Within DFT (LDA), CdI2-type hafnium disulfide is found to have a conduction-band effective mass of 0.52 m_e. InAlP2 (space group P3m1) was studied in DFT-PBE (remark: doubtful), where its conduction-band effective mass equals 0.14 m_e. Within DFT-PBEsol, PbZn5S3Se3 (space group P3m1) is found to have a conduction-band effective mass of 0.84 m_e. RbCdScN2 (space group P-4m2) (on the lattice of RbMgScN2) was studied in DFT-r2SCAN, where its conduction-band effective mass equals 0.28 m_e. Within DFT-PBE, SnGeN2 (space group Ima2) (remark: doubtful: the differences between the cells may be largely numerical noise or rounding) is found to have a conduction-band effective mass of 0.27 m_e. Within DFT-r2SCAN, ZrO2 (space group C2/m) is found to have a conduction-band effective mass of 2.25 m_e. Within DFT-r2SCAN, In2ScAlN4 (space group Cm) (-2% uniaxial strain along [100]) is found to have a conduction-band effective mass of 0.21 m_e. Within DFT-PBE, SnSi2O6 (space group C2/c) is found to have a conduction-band effective mass of 0.49 m_e. Within DFT-PBE, Cu2CdTiTe4 (space group I-42m) (+1% uniaxial strain along [110]) (remark: doubtful: the gap is so narrow that the bands may be inverted) is found to have a conduction-band effective mass of 0.76 m_e. ideal beta-cristobalite germanium dioxide was studied in DFT-PBE, where its conduction-band effective mass equals 0.33 m_e. Within DFT (LDA), HfSiN2O (space group Cc) is found to have a conduction-band effective mass of 0.54 m_e. manganese sulfide (MnS) (space group R-3m) (+2.4% biaxial strain in the (0001) plane) was studied in DFT (LDA), where its conduction-band effective mass equals 0.82 m_e.